Formula  Space group  Case  Theory  Calculated fundamental gap at the DD-RSH-CAM level [eV]
Pb5Bi2Te8 (lead bismuth telluride)  P-3m1, #164  -  DD-RSH-CAM  0.85
HgPb2O2F2  C2/m, #12  -  DD-RSH-CAM  4.73
Ba3SrN2F2  Cm  atoms: as cut  DD-RSH-CAM  2.95
potassium metaphosphate (KPO3)  Pnma, #62  -  DD-RSH-CAM  10.11